First-principles data

ordered In0.25Al0.75P0.25Sb0.75 in No. 160, uniaxially strained by -3% along [11-20], zero transverse strain / DFT (PBEsol) / strain energy 8.346 meV atom⁻¹ / σ_uniaxial (tensile > 0) -3.239 GPa
GeSi2 in P-3m1, +1.5% biaxial strain in the (0001) plane / Tersoff (force field) / strain energy 5.866 meV atom⁻¹ / avg. in-plane stress (+ = tension) 2.945 GPa
ordered CdS0.25Se0.75 in No. 160, (0001) in-plane biaxial strain of -1% / DFT (r2SCAN) / strain energy 1.553 meV atom⁻¹ / avg. in-plane stress (+ = tension) -0.893 GPa
MgWS4 in No. 13, (100) biaxial strain, ε∥ = -4.5%, ε⊥ = 0 / BLYP / strain energy 42.98 meV atom⁻¹ / avg. in-plane stress (+ = tension) -7.762 GPa